DFT results

We ran r2SCAN+rVV10 on xenon dihydride (H$_2$Xe) in I4/mmm and found that its calculated density is 2.39 g/cc, its ΔE vs. competing phases is 23 meV atom⁻¹ and its energy of cohesion is 1.59 eV atom⁻¹.
We ran Boltzmann equation in PET-MAD, on a structure that the potential relaxed and DFT didn't on ZnBe$_2$Te$_3$ in P3m1 (temperature: 300) and found that its mean phonon thermal conductivity κ$_{ph}$ at 300 K from the Peierls-Boltzmann equation with a learned interatomic potential is 22.14 W/(m·K), its phonon thermal conductivity in the direction of highest conductivity at 300 K from Boltzmann transport calculations with an ML potential is 25.04 W/(m·K), its smallest principal value of the MLIP-based BTE lattice thermal conductivity tensor at 300 K is 16.35 W/(m·K), its ratio of largest to smallest principal lattice thermal conductivity at 300 K from the phonon Boltzmann equation with a machine-learnt potential is 1.53, its directionally averaged lattice thermal conductivity κ$_L$ of the isotopically pure crystal at 300 K from the phonon BTE with an ML potential is 24.67 W/(m·K) and its average phonon linewidth as a percentage of frequency at 300 K from a BTE calculation with a machine learning potential (MLP) is 0.61 %.
We ran r²SCAN on TmCuTe$_2$ in P2/m (remark: 4f moments left out) and found that its magnetic moment is 0.00 μB/atom.
We ran PBEsol, with HSE06's band energies on Ba$_2$Sn$_4$Te$_5$S in P$\bar{3}$m1 (carriers: both) and found that its momentum scattering time of holes is 28 fs, its absolute value of the Seebeck coefficient S at p = 10¹⁸ cm⁻³ (p-type, same model) is 310 μV/K, its acoustic-phonon contribution to the hole resistivity, to the nearest 5% is 0.00 %, its m*$_{DOS}$,h (HSE06 bands) is 0.23 mₑ and its ambipolar carrier mobility is 250 cm2/V·s.
We ran r²SCAN on Na$_6$Bi$_2$Mg$_2$HgCdO$_{12}$ in P2 and found that its volume is 12.4 Å³ per atom.
When ZrTi$_3$Ta$_{16}$N$_{24}$ in P312 is calculated with r²SCAN, the volume is 10.9 Å³ per atom.
We ran r²SCAN on Co3Be4B2 in P-62m and found that its volume is 7.7 Å³ per atom.
When a (100)-oriented surface of GaSn$_9$ in I$\bar{4}$ is calculated with r²SCAN, the E$_{vac}$ − E$_F$ is 4.15 eV.
When Ir3Ga2S2 in R-3m is calculated with r2SCAN+rVV10, the calculated band gap E$_g$ is 0.00 eV.
We ran HSE06 on Be$_2$Ge$_3$O$_8$ in C2/m and found that its calculated E$_g$^dir is 4.86 eV.
We ran r²SCAN on rocksalt aluminum phosphide in Fm$\bar{3}$m and found that its volume is 16.1 Å³ per atom.
When Sn$_2$SiS$_4$ in P2$_1$/c is calculated with r2SCAN+rVV10, the magnetic moment is 0.00 μB/atom.
When a (100)-oriented surface of CsAu$_4$Ga$_4$ in I4/m (alternative slab cut) is calculated with r²SCAN, the surface energy is 0.62 J/m².
When a (110)-oriented surface of CaPd$_3$O$_4$ in Pm$\bar{3}$n is calculated with r²SCAN, the surface energy is 1.78 J/m².
We ran r²SCAN on HfTi2SnO7 in Cm and found that its volume is 12.6 Å³ per atom.
When HfMo in Pm$\bar{3}$m is calculated with G0W0@r2SCAN, the G0W0 electron lifetime at 2 eV is 6.0 fs, the hot-electron inelastic mean free path at 2 eV calculated with G0W0 is 4.5 nm, the hot-electron inelastic mean free path at 5 eV calculated with G0W0 is 1.2 nm, the τ$_h$ at 2 eV (G₀W₀) is 2.1 fs and the hole IMFP at 2 eV (G0W0) is 0.9 nm.
We ran r²SCAN on Dy3Au3Sb4 in I-43d and found that its modulus of rigidity is 44 GPa and its modulus of elasticity in tension is 113 GPa.
When KNaFeGeO$_4$ in I$\bar{4}$ is calculated with HSE06, the HSE06 maximum zone-center phonon frequency without the non-analytical term correction is 759 1/cm, the integrated molar absorption coefficient of the strongest IR line at the HSE06 level is 1082 km/mol per formula unit, the total IR intensity per unit volume (HSE06) is 34.60 km/mol per Å³ and the HSE06 intensity of the strongest IR band as a share of the total IR intensity is 28 %.
We ran r2SCAN+U on Y2Ni2O7 in Fd-3m and found that its Γ$_{4ph}$/Γ$_{total}$ of heat-carrying phonons at 300 K (r2SCAN+U, BTE) is 11.4 % and its increase in κ$_L$ for isotopically pure versus natural material at 300 K in r2SCAN+U is 0.7 %.
When Zn2WMo2O8 in Cmc21 is calculated with r²SCAN, the formation enthalpy is -2.00 eV atom⁻¹.
When CuMn$_2$Te$_3$ in Imm2 is calculated with r²SCAN, the magnetic moment is 1.50 μB/atom.
When Ni$_3$W$_4$S$_8$Br$_6$ in P312 is calculated with r2SCAN+rVV10, the volume is 21.2 Å³ per atom.
When Mg$_6$AgZn$_3$ in P6$_3$mc (compare: mixture) is calculated with GGA-PBEsol, the E$_g$ (PBEsol) is 0.00 eV.
When LaPt in Cmcm is calculated with r²SCAN, the bulk modulus B is 89 GPa.